Calculated properties

| compound | symmetry | theory | mean Bader basin volume (Co) [Å³] | mean Bader basin volume (Te) [Å³] | mean Bader basin volume (Se) [Å³] | mean Bader basin volume (Br) [Å³] |
|---|---|---|---|---|---|---|
| orthorhombic Br2Co2SeTe | Pmm2 | r²SCAN+rVV10 | 11.0 | 25.5 | 23.4 | 30.7 |